Fe2SnZr in #225 by HSE => 50th-percentile optical transition energy 4.104 eV
lonsdaleite germanium by MGGAC => 50th-percentile optical transition energy 4.190 eV
OSe8Te3 in #5 by rev-vdW-DF2 => 50th-percentile optical transition energy 2.014 eV
ordered KAlSe1.5S0.5 in #1 by HSE => 50th-percentile optical transition energy 7.705 eV, ΔE_mix vs. C2/c KAlS2 and C2/c KAlSe2 1.308 meV/atom
SrMg2Al2N4 in Cm by v2-sregTM => 50th-percentile optical transition energy 7.043 eV
InAlO3 in Cmc21 by HSE06+D3(BJ) => 50th-percentile optical transition energy 11.69 eV
SSbSiTe2 in #1 by HSEsol => 50th-percentile optical transition energy 3.030 eV
ordered Cs0.5K0.5OsF6 in #166 by GGA-PBEsol (remark: doubtful: two programs disagree under PBEsol) => 50th-percentile optical transition energy 9.695 eV